DFT results

## bare (010) β-Ga$_{2}$O$_{3}$, surface O atom (bonded to 2 Ga, and to Ga of the adsorbate; 0.1 Å below the adsorbate-free surface's top heavy atom) beside reacted GaEt3 (split into C4H10Ga (on O) and C2H5 (on Ga)), at a coverage of 0.73/nm²
r2SCAN+rVV10 results
remark: the surface is metastable, as it has a lower form; other products may be lower
minimum O–Ga bond length: 1.87 angstrom
maximum bond distance r$_{max}$(O–Ga): 1.90 angstrom
d(O–Ga_ads): 1.92 angstrom

## bare, unpassivated (001) surface of the monoclinic polymorph of HfO$_{2}$, surface O atom (bonded to 2 Hf, and to Hf of the adsorbate; level with the adsorbate-free surface's top heavy atom; one of 2 alike) beside intact adsorbed Hf(NMe2)4, at a coverage of 0.95/nm²
r2SCAN ΔSCF on r2SCAN+rVV10 geometries results
remark: its lab check passed, but had no case like this; the surface is metastable, as it has a lower form; partly dissociated, with a bond stretched by over 18%; includes a rearrangement of the slab
O 1s core ionization energy (relative to the vacuum level of the surface with no adsorbate, calibrated using one experimental peak): 535.61 eV
O 1s BE shift from the substrate signal: -0.43 eV
O 1s CLS in the initial-state approximation, relative to the substrate peak: -0.42 eV
screening component of the substrate-referenced oxygen 1s binding-energy shift: -0.01 eV

## the reaction Ti(cyclo[CCHCHCHCH])(Cp)* → Ti(Cp)* + cyclo[CCHCHCHCH]* on Si/Ti-terminated Ti5Si3(0001)
harmonic transition-state theory on r2SCAN+rVV10//rev-vdW-DF2 results
remark: the same calculation in rev-vdW-DF2 missed its lab check on barriers; run without spin, with rev-vdW-DF2's change with spin added; the program warned about an electronic state; an adsorbate's ring lies on the surface, and has nearly left its metal; the path may rise further; only an estimate, as no saddle converged
log10 k$_{fwd}$ (s⁻¹) at 200 °C: 6.6
log10 k$_{fwd}$ (s⁻¹) at 300 °C: 7.6
log10 k$_{fwd}$ (s⁻¹) at 400 °C: 8.3

## Ru/ML-WS$_{2}$ (single adatom) at 1.5% biaxial tension
HSE06+D3(BJ)//r2SCAN+rVV10 results
remark: the same calculation in r2SCAN+rVV10 missed its lab check on metal adatoms
atomic adsorption energy with respect to the isolated atom (negative means binding): -2.510 eV

## vacancy on the Si site near the interface of SiO$_{2}$ on the polar faces of 4H-polytype SiC, model 3, 5.8 Å from interface 1 toward the 4H-SiC bulk, Si face (0001) of 4H-SiC in contact with SiO$_{2}$, C-coordinated site, CN = 4
HSE06 hybrid DFT results
remark: one site in one model; the defect moves or rebonds away from this site; this method missed its lab check
thermodynamic transition level ε(0/-1) relative to the 4H-SiC valence band maximum: 2.32 eV
depth of the 0/-1 charge transition level below the conduction band edge of 4H-SiC: 0.82 eV
defect level (0/-1) above E$_{V}$ of a-SiO$_{2}$: 4.76 eV
E$_{CBM}$(a-SiO$_{2}$) − ε(0/-1): 2.71 eV

## perovskite CaTiO3 with 1 Ba for Ca and 1 Zr for Ti in 8 formula units, one quasi-random cell, stress-free, space group P1, pseudocubic axes a ≤ b ≤ c
DFT-LDA results
remark: not checked against measurements
lattice parameter a: 3.809 angstrom
unit-cell dimension b: 3.842 angstrom
unit-cell dimension c: 3.847 angstrom
V$_{cell}$/Z: 56.29 Å^3

## bare Ru(0001) surface, band of the umbrella of CH3 bonded to In (2 modes per cell) at the reacting site after the step InMe3 → InMe2* + Me*, supercell cross-section 1.0 nm²
DFT (PBEsol) results
remark: such values missed their lab check in r2SCAN+rVV10; the product may have lower forms
intensity-weighted band centre (harmonic): 1076 cm⁻¹

## clean InN(0001) with a 2×2 In-adatom reconstruction, reaction InCH3(g) → InCH3* (adsorption of a growth species), periodic surface cell, 1.30 nm²
HSE06-D3(BJ)//r2SCAN+rVV10 results
remark: not checked against measurements; its electronic state is in doubt
energy of adsorption (negative when energetically favourable): -2.72 eV

## pristine Si$_{0.5}$Ge$_{0.5}$(100) with buckled dimers in a p(2×2) arrangement, N atom (bonded to 3 H, and to Si of the surface) of intact adsorbed NH3, at a coverage of 0.82/nm²
r2SCAN on r2SCAN+rVV10 geometries results
remark: one random arrangement of the alloy
ground-state q$_{Bader}$(N): -1.39 e
atoms-in-molecules (AIM) charge on N with the core vacancy present and its charge counted: -1.38 e
adsorbate Bader electron gain in the core-hole state (overstates charge transfer): 0.28

## *CH$_{2}$CH(O)CCH + *O → *CHCCH(CH)O + *OH on Rh(100)
optB88-vdW//rev-vdW-DF2 results
remark: not checked against measurements
energy of reaction with all species adsorbed separately: -0.01 eV

## bare RuAl(110), ordered monolayer of the phosphonic acid C8H19O3P (R-PO(OH)2 → RPO3* + H2, R = octyl), 3.19 molecules per nm², 2 per cell
BEEF-vdW on rev-vdW-DF2 geometries results
remark: not checked against measurements; r2SCAN+rVV10's magnetism here may be an artefact
Φ$_{bare}$: 4.91 eV

## amorphous HfO2 on monolayer WSe2, W atom (bonded to 1 H at 1.88 Å and 5 Se at 2.49 to 2.53 Å; bonded to the added H; 3.1 Å into the monolayer WSe2 from the other interface) at a Se vacancy with added 2 H (charge -1; spin moment 1 μB; 2.0 Å into the monolayer WSe2 from the interface) in a stack
PBEsol ΔSCF on HSE06+D3(BJ) geometries results
remark: atoms' shifts narrowly missed their lab check; one small model of the interface
initial-state part of the W 4f shift (relative to the mean line inside the monolayer WSe2 without the defect): -0.51 eV
final-state (screening) part of the W 4f shift (relative to the mean line inside the monolayer WSe2 without the defect): 0.00 eV

## In-Ga-O in the amorphous phase (In:Ga at. ratio 1:1), O atom (bonded to 2 In and 1 Ga; 3.14 Å from the defect) at an O vacancy with one H 3.7 Å away (charge -1; as H on metal; the missing O was bonded to 1 In and 2 Ga; the metals nearest to the vacant site are In at 1.5 Å, In at 2.0 Å, In at 2.4 Å, In at 3.3 Å and Ga at 3.3 Å)
r2SCAN meta-GGA results
remark: such values missed their lab check; a learned potential made the glass; it may ionize in a larger cell; metals trap two of the electrons, and in HSE06 such forms are almost never as stable as charge +1
¹⁷O quadrupole coupling constant (C_Q): 5.30 MHz
η (EFG): 0.58

## perovskite BaTiO$_{3}$ supercell of 8 formula units with 1 Ti replaced by Zn and another 2 by Ta, most stable configuration found, fully relaxed, monoclinic Cm, pseudocubic a ≤ b ≤ c
PBEsol on r2SCAN+rVV10 geometries results
remark: not checked against measurements
mean Born effective charge Z*$_{aa}$ of O: -2.95 e
average Born dynamical charge of O along b: -2.90 e
mean oxygen Born dynamical charge along c: -2.90 e

## SnO$_{2}$ in non-crystalline form, reaction Sn-O + H2O → Sn-OH + H-O of one molecule with one Sn-O bond, for cleavage of one 1.93 Å bond selected for a low transition-state energy, where the attacked Sn has 5 O neighbors and the departing O has 2 Sn neighbors, with an Sn–O–Sn angle of 128°
rev-vdW-DF2 on r2SCAN+rVV10 geometries results
remark: barely checked against measurements; a learned potential made the glass; probably about 0.2 eV too low, to judge by coupled cluster on molecules; the search is unsure in glasses with a metal; next to no barrier is left with zero-point energy; the attacked bond doesn't fully break
activation energy relative to the molecule's lowest-energy state next to the bond: 0.00 eV

## pristine Cu(110), ordered monolayer of the carboxylic acid C7H6O2 (R-COOH → RCOO* + ½ H2, R = phenyl), areal density 3.72 nm⁻², 1-molecule supercell
r2SCAN+rVV10 on rev-vdW-DF2 geometries results
remark: this kind of calculation missed its lab check; such changes were mostly too negative; a thicker slab binds a little more weakly
work function shift ΔΦ on coating: -0.47 eV

## an extra P atom in amorphous Ta4N5, relaxed from the largest voids, mean over sites
RPBE on r2SCAN geometries results
remark: the same calculation in r2SCAN missed its lab check; a learned potential made the glass; some hops don't start from their lowest state; some hops end in hardly any well; an estimate, as the glass settled further at some sites; single hops understate the barrier to diffusion
transition-state solution energy for the easiest hop, relative to bulk phosphorus: 2.03 eV

## the reaction SiH2I2* → SiH2I* + I* on Si-terminated tetragonal MoSi2(112) precovered with 6.5 Br per nm², 1.24 nm² cell
optB88-vdW//rev-vdW-DF2 results
remark: the same calculation in rev-vdW-DF2 missed its lab check on clean surfaces' barriers; the surface itself rearranges; the layer has a lower arrangement that the search missed; the barrier may be too high, as the path starts above the reactants' lowest state; the layer rearranges into a higher form than its reference, and a lower one may exist
barrier height from the adsorbed reactant to the transition state: 2.21 eV

## titanium aluminum nitride (Ti$_{2}$AlN) (space group P6$_{3}$/mmc), point defect Na$_{i}$
optB86b-vdW on r2SCAN geometries results
remark: not checked against measurements
solution energy of Na relative to bulk Na: 4.76 eV

## a-SiOCN containing 11 at.% H (Si$_{40}$O$_{40}$N$_{18}$C$_{10}$H$_{14}$ cell), reaction Si-N + CH3OH → Si-OCH3 + H-N of one molecule with one Si-N bond, one reaction site chosen for its low-lying saddle point, scissile bond 1.74 Å, target Si with a first shell of 1 O and 3 N, leaving N shared by 3 Si at 110° and 115° to the scissile bond
PBE0-D3(BJ) on r2SCAN+rVV10 geometries results
remark: the same calculation in r2SCAN+rVV10 missed its lab check on reaction energies; the glass is a bond-switching model; the attacked bond doesn't fully break
reaction energy relative to the gas-phase molecule and the pristine glass (negative = exothermic): -0.18 eV

## a-SiO$_{2}$ (4.1 F/nm²), C atom (bonded to N and 3 C; one of 2 alike) of intact adsorbed Mo(NtBu)2(NMe2)2, at a coverage of 0.69/nm²
r2SCAN+rVV10 results
remark: one small patch, and a learned potential made the glass; the surface is metastable, as it has a lower form
d(C–N): 1.44 angstrom
shortest C–C bond: 1.53 angstrom
largest bond length d(C–C): 1.54 angstrom
height along the surface normal, measured from the adsorbate-free slab's topmost heavy atom: 1.7 angstrom

## antiferrodistortive STO, point defect Au$_{Ti}$, charge 0, spin 1/2, about C1 symmetry, nucleus: O with 1 Ti at 1.97 Å, 1 Au at 1.99 Å and 3 Sr at 2.59 to 2.91 Å, 1.99 Å from the atom with the most spin
HSE06 hybrid DFT results
remark: this charge is never the stable one; some of the distortion may be the host's own
net p-electron spin within the atom's projector augmented-wave sphere: 0.019 electrons

## molybdenum disulphide, Mo recoil, 2H polytype, coordination 6 to S, 150-atom box at 0 K, r2SCAN+rVV10-relaxed lattice, recoil direction about 3° from [10$\bar{1}$0], 65° away from a neighbour bond, impact parameter 1.4 Å relative to the Mo atom 2.8 Å ahead
r2SCAN molecular dynamics results
remark: not checked against measurements; from the kinematics of one head-on collision with a free atom
E$_{min}$ of H ions to transfer E$_{d}$ (any surviving defect): 1190 eV
E$_{min}$ of He ions to transfer E$_{d}$ (any surviving defect): 319 eV
E$_{min}$ of B ions to transfer E$_{d}$ (any surviving defect): 135 eV
E$_{min}$ of F ions to transfer E$_{d}$ (any surviving defect): 89.0 eV
E$_{min}$ of Ar ions to transfer E$_{d}$ (any surviving defect): 59.1 eV
E$_{min}$ of As ions to transfer E$_{d}$ (any surviving defect): 49.9 eV

## dinickel silicide (space group Pnma), vanadium diffusion by exchange with a vacancy, Ni-substitutional, in a pair with V_Ni, axes chosen so that c > a > b
optB86b-vdW on r2SCAN geometries results
magnetic moment of V at the transition state: 0 μ_B